{"formula": "BaZrN₂", "sg": "P4/nmm", "xc": "TASK", "remark": "doubtful", "CBM effective mass [m_0]": 0.34}
{"formula": "CdI2-type SnSe₂", "case": "(10-10) biaxial strain, ε = -0.75%", "lab value": "unstrained SnSe2 (trigonal, P-3m1): electron mass = 2.9 m_e (density-of-states)", "xc": "MS-PBEl", "CBM effective mass [m_0]": 0.37}
{"formula": "Au₄Sc₄TeSe₇", "sg": "Pm", "xc": "r2SCAN", "CBM effective mass [m_0]": 0.80}
{"formula": "Rb2HfClBr5", "sg": "I4mm", "xc": "PBEsol", "remark": "doubtful", "CBM effective mass [m_0]": 1.20}
{"formula": "Be₂Mg₃Se₂Te₃", "sg": "R3m", "case": "+2% biaxial strain parallel to (0001), zero out-of-plane strain", "xc": "SCAN+rVV10", "CBM effective mass [m_0]": 0.24}
{"formula": "C₄H₅N₃O₂", "sg": "P1", "case": "external pressure of 8 GPa", "xc": "rVV10", "CBM effective mass [m_0]": 1.95}
{"formula": "CO", "sg": "Pnma", "case": "external pressure of 0.5 GPa", "xc": "rev-vdW-DF2", "CBM effective mass [m_0]": 1.35}
{"formula": "Cs₂BaPb₂Te₄", "sg": "C2/m", "case": "+2.4% shear deformation between [001] and [010]", "xc": "PBEsol", "CBM effective mass [m_0]": 0.25}